Computed values

NbWB₄ (P6̄m2), neutral B vacancy defect (Vac_B) (site 2 of 6), 48-atom supercell, elemental reference states / PET-MAD-S 1.6 (machine-learned potential) / formation enthalpy 2.9 eV